DFT results

Compound	Symmetry	System	Method	Remark	Lithium binding energy (weakest-bound atom) [eV]	Extraction voltage of the most weakly bound Li atom [V]
KLiBeF4	P63	element: Li	DFT (r2SCAN)	may include the filling of a band	7.63	7.63